Computed values

## Si diffusion along the coincidence interface of Cu(111) with Si-terminated 3C-SiC(111), 13:9 heterointerface supercell, azimuthal angle 13.9°, misfit strain of -1.4% and -1.4% accommodated in SiC
DFT-PBEsol results
remark: the same calculation in r2SCAN missed its lab check; an idealized interface
migration energy of the Si–vacancy pair on Cu sites along [-101]: 0.98 eV
migration energy of the Si–vacancy pair on Cu sites along [1-21]: 0.98 eV